Calculated properties

ordered Hf0.5Zr0.5Cl4 (No. 3) by revPBE (remark: doubtful) → electron effective mass 7.02 m₀